{"compound": "ZnMgPbF₆", "space_group": "P3̄1c, #163", "method": "r2SCAN shifted to the HSE06 gap + spin-orbit coupling", "refractive index in the long-wavelength limit": 1.59, "clamped-ion dielectric permittivity ε(∞)": 2.52, "n at 589 nm": 1.61, "double refraction at long wavelengths": 0.008, "589 nm birefringence": 0.008, "Abbe coefficient": 42}
{"compound": "PtPdCo", "space_group": "Cmcm, #63", "method": "r2SCAN", "magnitude of the spin contribution to the cobalt magnetic moment in the presence of SOC [μ_B]": 2.23, "magnitude of the spin contribution to the palladium magnetic moment in the presence of SOC [μ_B]": 0.25, "magnitude of the spin contribution to the platinum magnetic moment in the presence of SOC [μ_B]": 0.42, "total spin magnetization with SOC [μB per formula unit]": 2.77}
{"compound": "C₁₆H₁₇NO₃S₂", "space_group": "P1̄, #2", "method": "r2SCAN+rVV10", "zz component of the N electric-field-gradient tensor in its principal axis system [×10²¹ V/m²]": -7.46, "EFG asymmetry parameter η at the N site": 0.02, "magnitude of e²qQ/h at the N site [MHz]": 3.69, "highest zero-field quadrupole resonance frequency of the N nuclei [MHz]": 2.79}
{"compound": "TiSc₃Ag₃S₈", "space_group": "R3̄m, #166", "method": "r2SCAN", "splitting of the top two valence bands [eV]": 0.00}
{"compound": "ZrTiO4", "space_group": "P1", "method": "r2SCAN", "avg. Bader charge (Zr) [e]": 2.70, "avg. Bader charge (Ti) [e]": 2.35, "avg. Bader charge (O) [e]": -1.26}
{"compound": "SnHgTl₂Cl₄", "space_group": "C2/m, #12", "method": "r2SCAN+rVV10", "normalized first moment of the occupied Sn 5s projected density of states about the VBM [eV]": -4.96, "tin 5p occupation number per atom": 1.3, "chlorine 3p occupation number per atom": 5.4, "normalized first moment of the occupied Cl 3p projected density of states about the VBM [eV]": -2.93}
{"compound": "Mn₉Zn₃O₁₆", "space_group": "P4̄m2, #115", "method": "r2SCAN+U", "dE_g/dP [meV/GPa]": -14.1, "computed bandgap volume deformation potential αV [eV]": 2.12, "computed dE_g^dir/d ln V [eV]": 2.09, "d ln M/d ln V": 0.20, "hydrostatic bulk modulus [GPa]": 150}
{"compound": "Ca₂PBr", "space_group": "R3̄m, #166", "method": "r2SCAN+rVV10 shifted to the HSE06 gap", "ordinary index no at 589 nm (E ⊥ c)": 2.52, "nc(589 nm)": 2.42}
{"compound": "C₁₂H₁₄O₂", "space_group": "P1̄, #2", "method": "r2SCAN+rVV10", "elastic stiffness constant C45 [GPa]": 5.5, "elastic stiffness constant C46 [GPa]": 1.0, "elastic stiffness constant C56 [GPa]": 0.3}
{"compound": "Cs2RbCo2F7", "space_group": "Imm2", "method": "HSE06", "computed Eg [eV]": 5.13}
{"compound": "V₄OF₁₁", "space_group": "P1, #1", "method": "r2SCAN+U", "Curie point [K]": 47, "T_MFA [K]": 215, "Curie–Weiss θ [K]": 113, "spin wave (SW) bandwidth WSW [meV]": 174, "spin wave stiffness parameter Dsw [meV Å²]": 37, "magnetic exchange stiffness (Aex) [pJ/m]": 0.52}
{"compound": "TlSr₂Si₂", "space_group": "Cmmm, #65", "method": "r2SCAN", "ε″ (interband, 0.5 eV)": 11, "ε″ (interband, 0.75 eV)": 13, "ε″ (interband, 1 eV)": 15, "ε″ (interband, 1.25 eV)": 9.0, "ε″ (interband, 1.5 eV)": 12, "ε″ (interband, 2 eV)": 10}
{"compound": "PaLa₂Cs₃S₆", "space_group": "C2/m, #12", "method": "r2SCAN+rVV10", "magnitude of the spin contribution to the protactinium magnetic moment in the presence of SOC [μ_B]": 0.90}
{"compound": "CsBSe2", "space_group": "C2/c", "method": "r2SCAN+rVV10 shifted to the HSE06 gap", "photon energy at which the direct absorption coefficient reaches 1 μm⁻¹ [eV]": 3.82, "computed blueshift of the absorption onset from the bandgap [eV]": 0.54, "photon energy at which the direct absorption coefficient reaches 10 μm⁻¹ [eV]": 4.85, "optical absorption coefficient for vertical transitions at a wavelength of 589 nm [per μm]": 0.00, "limiting efficiency of a 0.5-micrometre-thick solar cell based on the direct absorption spectrum [%]": 0.4}
{"compound": "YRb₂P₂S₇", "space_group": "C2, #5", "method": "r2SCAN+rVV10", "formation energy per atom [eV per atom]": -1.23}
{"compound": "GaFe₄Mn", "space_group": "P1̄, #2", "method": "r2SCAN", "bulk modulus [GPa]": 135}
{"compound": "Y₂La₂S₃", "space_group": "C2/m, #12", "method": "r2SCAN+rVV10", "absorption cross section per particle volume (C_abs/V) for a small sphere immersed in water, 400 to 700 nm [μm²/μm³]": 37, "absorption cross section per particle volume (C_abs/V) for a small sphere immersed in water, 700 to 1350 nm [μm²/μm³]": 7.3}
{"compound": "Sr₇GeN₆", "space_group": "Pbcn, #60", "method": "r2SCAN", "Pugh's ductility index (B/G)": 1.60, "speed of longitudinal sound waves [km s⁻¹]": 5.03, "shear-wave speed cs [km s⁻¹]": 2.94, "average sound velocity [km s⁻¹]": 3.26, "ΘD [K]": 365, "minimum lattice thermal conductivity [W m-1 K-1]": 0.86}
{"compound": "NpLaLi₂O₂Se₂", "space_group": "P4mm, #99", "method": "r2SCAN", "magnitude of e²qQ/h at the La site [MHz]": 39.5, "highest zero-field quadrupole resonance frequency of the La nuclei [MHz]": 8.47, "zz component of the O electric-field-gradient tensor in its principal axis system [×10²¹ V/m²]": 0.70, "EFG asymmetry parameter η at the O site": 0.98, "magnitude of e²qQ/h at the O site [MHz]": 0.436, "highest zero-field quadrupole resonance frequency of the O nuclei [MHz]": 0.116}
{"compound": "BaMgAl", "space_group": "Pnma", "method": "r2SCAN", "avg. Bader charge (Ba) [e]": 1.06, "avg. Bader charge (Mg) [e]": 1.09, "avg. Bader charge (Al) [e]": -2.15}
{"compound": "IrCsO₄", "space_group": "C2/c, #15", "method": "HSE06", "computed Eg [eV]": 1.88}
{"compound": "Cs2KSn2Cl7", "space_group": "I4/mmm", "method": "HSE06", "computed Eg [eV]": 1.89}
{"compound": "GaCu₄Sr₂Ge₃", "space_group": "P4̄m2, #115", "method": "r2SCAN", "bandwidth of hyperbolic dispersion [eV]": 0.00, "average imaginary part of the interband relative permittivity (800–2500 nm)": 27}
{"compound": "CuBaS₂", "space_group": "P4/nmm, #129", "method": "r2SCAN", "Ba 5d contribution to N(EF) in states per eV per Ba atom": 0.044, "Cu 3d contribution to N(EF) in states per eV per Cu atom": 0.52, "S 3p contribution to N(EF) in states per eV per S atom": 0.52}